Calculated properties

SbScS$_{2}$Te (Cm) was studied in r²SCAN+D3(BJ)-ATM, where its volume per atom equals 26.1 A^3/atom. VW (Cmmm) was studied in PBEsol+DMFT, where its largest persistent d-electron local moment in the paramagnet equals 0.211 μ_B, its largest instantaneous d-shell moment m$_{inst}$ equals 1.841 μ_B and its quasiparticle mass enhancement factor m*/m$_{b}$ equals 1.199. niobium(II) oxide (Pm-3m) was studied in PBEsol+DMFT, where its largest persistent d-electron local moment in the paramagnet equals 0.130 μ_B, its largest instantaneous d-shell moment m$_{inst}$ equals 1.581 μ_B and its quasiparticle mass enhancement factor m*/m$_{b}$ equals 1.131. Within PET-OMAD-S (machine-learned potential), Mg$_{6}$GeO$_{8}$ (Fm-3m) is found to have a volume per atom of 9.9 A^3/atom. Within GGA-PBEsol, SrLaRu (Cmcm) is found to have a bulk modulus K of 33 GPa. Within r²SCAN, MgCd$_{3}$SSe$_{3}$ (R3m) ((0001) in-plane biaxial strain of +1%) (remark: without LO-TO splitting) is found to have a highest phonon wavenumber at q = 0 (without LO–TO splitting) of 303 cm^-1. Within LDA, ordered Ga$_{0.5}$Al$_{0.5}$N (P3m1) is found to have a m$_{e}$* of 0.25 m_0. SnZr$_{2}$S$_{2}$Se$_{4}$ (C2) was studied in HSE06+D3(BJ), where its calculated direct band gap equals 0.805 eV and its hole conductivity effective mass (directional harmonic mean) equals 0.444 m_0.